Calculated properties

Calculations on Cu on Hf's site in monoclinic HfO2 (P21/c) (charge +1, spin 1, about C1 symmetry, nucleus: Hf with 7 O at 2.06 to 2.17 Å, 4.44 Å from the atom with the most spin) with PBEsol on HSE06 geometries (remark: a lower, rearranged state exists; the ground state is unsure) yield a Voronoi spin population of the atom of -0.014 electrons.
Calculations on C on O's site next to Ge on Si's site in alpha-quartz SiO2 (P3221) (charge -1, spin 1/2, about C1 symmetry, nucleus: C with 1 Si at 1.76 Å and 1 Ge at 1.82 Å, part of the defect and with the most spin) with r2SCAN on HSE06 geometries yield a Voronoi spin population of the atom of 0.818 electrons.